First-principles data

We ran DFT-PBEsol on the neutral Sb vacancy (site 3 of 7) in Al₃In₄Sb₇ (No. 8) (42 atoms per supercell, pure elements as reference) (remark: doubtful) and found that its ΔE_f is 2.96 eV. When neutral Sn on the Au site (site 3 of 3) in Sn₃Au₆Pd₇ (No. 123) (32 atoms per supercell, pure elements as reference) is calculated with MACE-MPA-0 (machine-learned potential), the ΔE_f is -0.05 eV. We ran DFT-PBEsol on the neutral Ag vacancy (site 2 of 7) in Sn₃Ag₁₂Au (No. 38) (32 atoms per supercell, pure elements as reference) and found that its ΔE_f is 0.48 eV. We ran N12 on a neutral Cu interstitial in ordered PtSSe₀.₅Te₀.₅ (No. 8) (36 atoms per supercell, pure elements as reference) (remark: doubtful: it includes the strain energy of another functional's geometry) and found that its ΔE_f is 1.06 eV. We ran SevenNet-l3i5 (machine-learned potential) on neutral Au on the As site in AuAsO₃ (No. 12) (30 atoms per supercell, pure elements as reference) and found that its ΔE_f is 4.25 eV. When neutral Pt on the Nb site in AuPt₉Nb₂ (No. 123) (24 atoms per supercell, pure elements as reference) is calculated with r2SCAN+SOC (remark: doubtful: it includes the strain energy of another functional's geometry), the ΔE_f is 3.24 eV. We ran DFT-HSE06 on neutral Pd on the P site in PdScP (No. 62) (24 atoms per supercell, pure elements as reference) (remark: doubtful: it includes the strain energy of another functional's geometry) and found that its ΔE_f is 2.45 eV. When the neutral Cd vacancy (site 6 of 6) in Cd₆MgSe₆Te (No. 160) (42 atoms per supercell, pure elements as reference) is calculated with DFT-r2SCAN, the ΔE_f is 3.95 eV. When neutral Ga on the Ge site (site 2 of 3) in GaCu₃La₂Ge₄ (No. 115) (30 atoms per supercell, pure elements as reference) is calculated with DFT-HSE06 (remark: doubtful: it includes the strain energy of another functional's geometry), the ΔE_f is -0.08 eV. When a neutral La vacancy (site 2 of 3) in La3LuO6 (Pm) (30-atom cell, from the pure elements) is calculated with DFT-r2SCAN, the ΔE_f is 12.55 eV. We ran DFT (LDA) on a neutral In-on-As antisite (site 2 of 5) in InAl3As4 (P-4m2) (32-atom cell, from the pure elements) (remark: doubtful: it includes the strain energy of another functional's geometry) and found that its ΔE_f is 2.32 eV. When the neutral Se vacancy (site 4 of 9) in Ta₂Se₉ (No. 2) (44-atom host supercell, Ta-rich regime) is calculated with r2SCAN+D3(BJ)-ATM (remark: doubtful: the cell, or its vacuum, may be too small for this result), the ΔE_f is 0.01 eV.